DFT results

According to HSE06@PBE, the (110) surface of zinc-blende GaP (space group F-43m) (5.8 Å film) has a calculated band gap of 1.13 eV. As measured, bulk GaP (sphalerite, F-43m) has a band gap of 2.24 eV (298 K). At the LDA (VWN) level, GaIn2AlO6 (space group R3) shows a calculated band gap of 1.86 eV. According to HSE06@PBE, Al2Si2O7 (space group C2/c) has a calculated band gap of 7.11 eV. According to PBE0@PBE, the (110) surface of beta-Y2Si2O7 (space group C2/m) (5.4 Å film) has a calculated band gap of 6.22 eV.